DFT results

formula; system; theory; remark; result
Pd_5/ML-MoSe2 (ML = monolayer); lowest-energy structure found, unreacted with the surface; r2SCAN+rVV10; "this method missed its lab check; this method wrongly makes the bulk metal magnetic"; energy per atom above the bulk-metal reference 1.64 eV
W_2/IrO2(110) (clean surface); lowest-energy structure found, unreacted with the surface; r2SCAN+rVV10; "this method missed its lab check; the thin slab distorts"; "energy per atom above the bulk-metal reference 1.04 eV; E_b = (E_slab + n E_atom − E_cluster/slab)/n 7.32 eV"
cluster of 4 Pd atoms on Pt(111); lowest-energy structure found, unreacted with the surface; RPBE; "the same calculation in r2SCAN+rVV10 missed its lab check; this method wrongly makes the bulk metal magnetic"; energy per atom above the bulk-metal reference 0.30 eV
Nb3 supported on trimethylsilylated α-cristobalite SiO2(101) with OSiMe3 and OH surface densities of 2.4 and 2.4 nm⁻², respectively; lowest-energy structure found, unreacted with the surface; DFT (PBEsol); "the same calculation in r2SCAN+rVV10 missed its lab check; may include a change of the surface itself; an atom lies within the surface; rests on an intact structure that is metastable against reacting with the surface; a cluster reacted with the surface in this method; the heaped form may be barely stable, or a saddle"; energy per atom above the bulk-metal reference 3.68 eV